r2SCAN+rVV10 predicts that the reaction O-ZrCl3* + H2O → O-ZrCl2(OH)* + HCl (co-reactant's ligand exchange; following O-H* + ZrCl4 → O-ZrCl3* + HCl; the grafted Zr is bonded to one O and one OH of the surface) on non-crystalline HfO₂ bearing 6.7 surface OH groups per nm² (in-plane supercell area of 1.19 nm²) (remark: one patch of a glass that a learned potential made) has a Δμ_⊥ per cell after the step vs. the surface before it (positive outward, any gas product removed) of 0.55 e Å.

PBEsol ΔSCF on r2SCAN+rVV10 geometries predicts that a surface O atom (bonded to Si, and to Ti of the adsorbate; level with the adsorbate-free surface's top heavy atom) beside the adsorbed product of the step O-H* + TiCl4 → O-TiCl3* + HCl on Si0.5Ge0.5(100), with OH on each dimer's Si and H on its Ge, on alternate sides of the row (coverage 0.82 per nm²) (remark: its lab check passed, but had no case like this; one random arrangement of the alloy; the product may have lower forms; less sure, as electrons probably drifted into a level that the hole pulls down) has an E_B(O 1s) (adsorbate-free surface E_vac = 0, calibrated to one experimental line) of 536.05 eV.

DFT (r2SCAN) gives an O atom (bonded to 3 Ga; 3.16 Å from the defect) at an O vacancy (charge 0; the missing O was bonded to 3 Ga; nearest metals Ga at 1.5 Å, Ga at 1.6 Å, Ga at 2.3 Å, In at 3.5 Å and Ga at 3.7 Å) in amorphous In-Ga-O with In:Ga = 1:5 (remark: not checked against measurements; a learned potential made the glass; with the core hole its sign may differ) an O 1s binding energy shift without final-state effects, relative to the O average in the defect-free film of 0.16 eV and an initial-state contribution to the O 1s binding energy shift, referenced to the same atom with no defect present of -0.17 eV.

optB86b-vdW on r2SCAN geometries predicts that Cr migration by the interstitial mechanism in NiSi (Pnma) (axes b < a < c) has a Cr magnetic moment in the lowest-energy configuration of 0.68 Bohr magnetons.

hybrid DFT (HSE06) gives In on Si's site next to Se on Si's site in diamond cubic Si (Fd-3m) (in its lowest form at each charge) a hydrostatic strain-induced shift in formation energy for charge state q = +1 at ΔV/V = -1.5%, with E_F at the valence band maximum of 149 meV, a hydrostatic strain-induced shift in formation energy for charge state q = +1 at ΔV/V = +1.5%, with E_F at the valence band maximum of -146 meV, a formation energy relative to the unstrained crystal at -2% biaxial strain in the (001) plane, most stable orientation, defect charge +1, Fermi energy at the valence band edge of 331 meV, a formation energy relative to the unstrained crystal at +2% biaxial strain in the (001) plane, most stable orientation, defect charge +1, Fermi energy at the valence band edge of -90 meV, a change in defect formation energy at -1% strain under uniaxial stress along [110] for charge state +1, most favorable orientation, Fermi level at the VBM of 125 meV and a change in defect formation energy at +1% strain under uniaxial stress along [110] for charge state +1, most favorable orientation, Fermi level at the VBM of -24 meV.

DFT (r2SCAN) predicts that a Zn atom (neighbours O at 1.94, 1.96, 2.01 and 2.10 Å; nearest metal Zn at 2.90 Å; 2.44 Å from the defect) at interstitial H (charge +1; as a hydroxyl; nearest metals Zn at 2.4 Å, Zn at 2.4 Å, In at 2.5 Å, In at 2.6 Å and In at 2.7 Å) in amorphous 2:1:3 indium-gallium-zinc oxide (remark: such values missed their lab check; a learned potential made the glass) has a ⁶⁷Zn quadrupole coupling constant (C_Q) of 30.0 MHz and an electric field gradient asymmetry parameter of 0.56.

B3LYP-D4/C-PCM predicts that the first transition state for W–O bond cleavage in WO₂(OH)-OWO₂OH (WO₃ cluster model) by HBr in water (3 further explicit waters, etchant at 1 mol/L, its parts already together, a path on which the metal first binds the new group; at this point: W-Br forms) has a W–O distance to the leaving group of 1.837 angstrom, a W-Br distance (forming bond) of 3.449 angstrom and an angle between the forming bond and the leaving-group bond of 75 °.

harmonic transition-state theory on r2SCAN+rVV10//rev-vdW-DF2 gives the reaction Ir(EtCp)(chd)* + O* → Ir(cyclo[C(CHCH3)CHCHCHCH])(chd)* + OH* on Ir(211) precovered with 7.7 O per nm² (1.82 nm² cell, chd: 1,3-cyclohexadiene) (remark: the same calculation in rev-vdW-DF2 missed its lab check on clean surfaces' barriers; an adsorbate's ring lies on the surface, and has nearly left its metal; may be too fast, as any rise to the separated fragments isn't counted) a lg(k_f/s⁻¹) at 200 °C, site-normalised, unit coverages of -6.6, a lg(k_f/s⁻¹) at 300 °C, site-normalised, unit coverages of -3.1 and a lg(k_f/s⁻¹) at 400 °C, site-normalised, unit coverages of -0.7.

r2SCAN+rVV10 predicts that rocksalt-structured Al₀.₆₇Sc₀.₃₃N with 4.17% of its cation sites taken by Mg and 4.17% by Si (zero external stress, random alloy modelled by one Al₂₈Sc₁₆Si₂Mg₂N₄₈ SQS) has a V/N_cation of 18.75 Å3.

G0W0@ωB97X-D3(BJ)//ωB97X-D3(BJ) predicts that gaseous InCp3 (name: tris(cyclopentadienyl)indium) (remark: not checked against measurements) has an E_B of occupied level 8 (numbered from the HOMO, degenerate levels grouped) of 13.5 eV, an E_B of occupied level 9 (numbered from the HOMO, degenerate levels grouped) of 13.5 eV, an E_B of occupied level 10 (numbered from the HOMO, degenerate levels grouped) of 14.5 eV, an E_B of occupied level 11 (numbered from the HOMO, degenerate levels grouped) of 17.1 eV, an E_B of occupied level 12 (numbered from the HOMO, degenerate levels grouped) of 17.7 eV and an E_B of occupied level 13 (numbered from the HOMO, degenerate levels grouped) of 22.0 eV.

PBE0-D3(BJ)//ωB97X-D3(BJ) predicts that the gas-phase dissociation P(OH)(OiPr)2 → P(OH)(OiPr) + OiPr (remark: not checked against measurements) has a bond dissociation energy (BDE) at 0 K of 3.84 eV.

hybrid DFT (HSE06) predicts that zinc-site silver complexed with oxygen-site nitrogen in ZnO (zinc oxide) (charge +1, spin 1/2, about Cs symmetry, nucleus: O with 1 N at 1.27 Å and 2 Zn at 2.10 Å, 1.27 Å from the atom with the most spin) (remark: this charge is never the stable one; the ground state is unsure) has a Fermi contact hyperfine coupling a_iso of ¹⁷O of -39.0 MHz, a uniaxial hyperfine constant b of the oxygen-17 nucleus (A∥ = a + 2b) of 36.1 MHz, an electric quadrupole interaction constant eQV_zz/h of O-17 of -8.56 MHz, an asymmetry parameter η of 0.52, a N↑ − N↓ in the atom's Voronoi cell of 0.372 electrons and a spin-up minus spin-down s occupation in the atom's PAW sphere of 0.006 electrons.

PBEsol on rescaled r2SCAN geometries gives a freestanding 1.08 nm (0001) film of Os (osmium) (P6₃/mmc, no. 194) (5 atomic layers thick, top surface covered by an ordered chlorine overlayer at 7.7 atoms nm⁻²) (remark: this method missed its lab check on elements' work functions) a mean work function φ (upper and lower surfaces) of 5.20 eV.

rev-vdW-DF2 gives an ordered monolayer of the phosphonic acid C8H19O3P (R-PO(OH)2 → RPO3H* + H*, R = octyl, H* on a surface anion) on bare tetragonal SrTiO3(001), TiO2-ended (3.3 molecules/nm², 1 per cell) (remark: not checked against measurements) a grafting energy per molecule from the vapour onto the ungrafted surface (favourable when negative) of -3.68 eV and an area-normalised energy of reaction between the uncoated substrate and the vapour (negative when exothermic) of -12.2 eV/nm².

DFT (r2SCAN) predicts that the 12 O atoms (those within 4 Å of the defect) at interstitial H (charge -1; as H on metal; nearest metals Zn at 1.7 Å, Zn at 1.7 Å, Ga at 2.6 Å, Ga at 3.1 Å and In at 3.3 Å) in amorphous In-Ga-Zn oxide (In:Ga:Zn = 1:4:1) (remark: not checked against measurements; a learned potential made the glass; usually not the lowest form at this charge; without the cell's charged background, about 0.2 eV higher per unit of positive charge) has a mean O 1s binding energy shift in the initial-state approximation, relative to the same atoms without the defect of -0.10 eV.

DFT (r2SCAN) predicts that Si dangling bond with mixed Ge/O/Si backbonding near the interface of a HfO₂/SiO₂ stack on Si₀.₇₅Ge₀.₂₅(001) pseudomorphic to Si (0.6 Å into the Si0.75Ge0.25 from interface 1, the upper (001) face of Si0.75Ge0.25 against SiO2, total charge 0, reaction: Si-H + H2S → Si-SH + H2) (remark: one path at one site in one model; an end point may not be fully relaxed; the reactants have a lower arrangement; not checked against measurements) has a relative energy of the initial configuration (zero: neutral passivated defect alone + gaseous H₂S) of -0.99 eV.